Computed values

r2SCAN+U predicts that tetragonal Cu2PdO4 (I41/a) has a ρ_calc of 5.36 g/cm3, an energy relative to competing phases of 153 meV per atom and a DOS at EF of 0.34 per eV per atom.
r2SCAN+rVV10 predicts that orthorhombic Sc2ZrAs2Se (Immm) has a ρ_calc of 5.61 g/cm3, an energy relative to competing phases of 52 meV per atom, a cohesive energy per atom of 5.46 eV per atom and a DOS at EF of 0.40 per eV per atom.
r2SCAN meta-GGA predicts that MgBe2Ta6O11 (P-3m1) has a ρ_calc of 10.07 g/cm3, an energy relative to competing phases of 94 meV per atom and a cohesive energy per atom of 6.95 eV per atom.
r2SCAN+rVV10 predicts that CdAs4 (P21/c) has a ρ_calc of 5.68 g/cm3, an energy relative to competing phases of 4 meV per atom and a cohesive energy per atom of 2.79 eV per atom.
r2SCAN+rVV10 gives monoclinic Ag2CdGeTe2Se2 (C2) a ρ_calc of 5.91 g/cm3, an energy relative to competing phases of 33 meV per atom and a cohesive energy per atom of 3.00 eV per atom.
r2SCAN+rVV10 gives monoclinic Sb2Se3 (P21/m) a ρ_calc of 5.58 g/cm3 and a cohesive energy per atom of 3.01 eV per atom. Experimentally, Sb2Se3 (Pnma) has a cohesive energy of 2.82 eV per atom (heats of formation). Experimentally, Sb2Se3 (orthorhombic, Pnma) has a density of 5.81 g/cm³ (298 K).
r2SCAN meta-GGA predicts that nine-layer rhombohedral BaRuO3 has a ρ_calc of 6.89 g/cm3, an energy relative to competing phases of -25 meV per atom, a cohesive energy per atom of 5.41 eV per atom and a DOS at EF of 0.19 per eV per atom.
r2SCAN meta-GGA predicts that CdAs (Pbca) has a ρ_calc of 6.49 g/cm3, an energy relative to competing phases of 11 meV per atom and a cohesive energy per atom of 2.13 eV per atom. Measurements on it find a density of 6.63 g/cm³ (orthorhombic).
r2SCAN meta-GGA gives hexagonal Be3N (P6322) a ρ_calc of 2.21 g/cm3, an energy relative to competing phases of 689 meV per atom, a cohesive energy per atom of 4.12 eV per atom and a DOS at EF of 0.26 per eV per atom.
r2SCAN+rVV10 gives trigonal KLaCd2Te2S2 (P-3m1) a ρ_calc of 4.68 g/cm3, an energy relative to competing phases of 37 meV per atom and a cohesive energy per atom of 3.70 eV per atom.
r2SCAN meta-GGA gives monoclinic Co5Pt2 (C2/m) a ρ_calc of 13.23 g/cm3, an energy relative to competing phases of 56 meV per atom, a cohesive energy per atom of 5.06 eV per atom and a DOS at EF of 0.79 per eV per atom.
r2SCAN meta-GGA predicts that tetragonal Pt5SeS4 (P42/m) has a ρ_calc of 10.21 g/cm3, an energy relative to competing phases of 11 meV per atom and a cohesive energy per atom of 4.78 eV per atom.
r2SCAN meta-GGA gives monoclinic Cr3MnB8 (Pm) a ρ_calc of 5.32 g/cm3, an energy relative to competing phases of 47 meV per atom, a cohesive energy per atom of 5.58 eV per atom and a DOS at EF of 0.34 per eV per atom.
r2SCAN meta-GGA gives CuTi2BSe2 (P3m1) a ρ_calc of 5.70 g/cm3, an energy relative to competing phases of 313 meV per atom, a cohesive energy per atom of 4.85 eV per atom and a DOS at EF of 0.27 per eV per atom.
r2SCAN meta-GGA gives BaCoN (Pnma) a ρ_calc of 5.62 g/cm3, an energy relative to competing phases of -71 meV per atom and a cohesive energy per atom of 4.40 eV per atom.
r2SCAN meta-GGA gives orthorhombic Mg4ThS6 (Cmcm) a ρ_calc of 4.05 g/cm3, an energy relative to competing phases of 33 meV per atom and a cohesive energy per atom of 4.58 eV per atom.
vdW-DF3-opt2 predicts that trigonal Pt5TeSe3 (P3m1) has a ρ_calc of 12.26 g/cm3, an energy relative to competing phases of 113 meV per atom and a DOS at EF of 0.58 per eV per atom.
r2SCAN+U predicts that Li2NiHfO4 (P2/c) has a ρ_calc of 6.77 g/cm3 and an energy relative to competing phases of 22 meV per atom.
r2SCAN+rVV10 predicts that tetragonal Li2BeSnTe4 (I-42m) has a ρ_calc of 4.69 g/cm3, an energy relative to competing phases of 35 meV per atom and a cohesive energy per atom of 3.17 eV per atom.
r2SCAN meta-GGA gives cubic Hf3ZrN4 (Pm-3m) a ρ_calc of 12.11 g/cm3, an energy relative to competing phases of 51 meV per atom, a cohesive energy per atom of 7.38 eV per atom and a DOS at EF of 0.31 per eV per atom.
r2SCAN+U predicts that monoclinic Ca2CuTaO6 (P21/c) has a ρ_calc of 6.11 g/cm3 and an energy relative to competing phases of 56 meV per atom.
r2SCAN meta-GGA predicts that AuCu3-type YIn3 (Pm-3m) has a ρ_calc of 7.33 g/cm3, an energy relative to competing phases of -96 meV per atom, a cohesive energy per atom of 3.36 eV per atom and a DOS at EF of 0.49 per eV per atom.
r2SCAN+rVV10 gives Ta3W2Sb (Pmm2) a ρ_calc of 16.42 g/cm3, an energy relative to competing phases of 132 meV per atom, a cohesive energy per atom of 7.46 eV per atom and a DOS at EF of 0.55 per eV per atom.
r2SCAN meta-GGA gives tetragonal Ti4VSiB2 (I4/mcm) a ρ_calc of 4.66 g/cm3, an energy relative to competing phases of 33 meV per atom, a cohesive energy per atom of 5.77 eV per atom and a DOS at EF of 0.86 per eV per atom.
r2SCAN meta-GGA gives monoclinic MgMnV(BO3)2 (P2/m) a ρ_calc of 3.80 g/cm3 and a cohesive energy per atom of 6.05 eV per atom.
HSE06+D3 predicts that tetragonal NdBiOS2 (P4/nmm) has a ρ_calc of 6.73 g/cm3 and an energy relative to competing phases of 30 meV per atom.
r2SCAN+rVV10 predicts that tetragonal MgZn3S4 (I-42m) has a ρ_calc of 3.60 g/cm3, an energy relative to competing phases of 25 meV per atom and a cohesive energy per atom of 3.53 eV per atom.
r2SCAN+rVV10 predicts that rhombohedral Cd4ZnSe5 (R3m) has a ρ_calc of 5.56 g/cm3, an energy relative to competing phases of 17 meV per atom and a cohesive energy per atom of 2.77 eV per atom.
r2SCAN+rVV10 predicts that tetragonal Ga4Bi3Sb (I-42m) has a ρ_calc of 6.95 g/cm3, an energy relative to competing phases of 7 meV per atom, a cohesive energy per atom of 2.87 eV per atom and a DOS at EF of 0.02 per eV per atom.
r2SCAN meta-GGA predicts that orthorhombic K2Pt2Ge (C2221) has a ρ_calc of 7.28 g/cm3, an energy relative to competing phases of -7 meV per atom, a cohesive energy per atom of 3.79 eV per atom and a DOS at EF of 0.37 per eV per atom.
r2SCAN meta-GGA predicts that corundum-type V2O3 (R-3c) has a ρ_calc of 5.02 g/cm3, an energy relative to competing phases of -38 meV per atom, a cohesive energy per atom of 6.23 eV per atom and a DOS at EF of 0.44 per eV per atom. In the lab, V2O3 (R-3c) shows a density of 4.87 g/cm³ (corundum, given as specific gravity) and a cohesive energy of 6.21 eV per atom (heats of formation).
r2SCAN+rVV10 predicts that rhombohedral LiTlGaSbO6 (R3) has a ρ_calc of 7.60 g/cm3, an energy relative to competing phases of 72 meV per atom and a cohesive energy per atom of 4.33 eV per atom.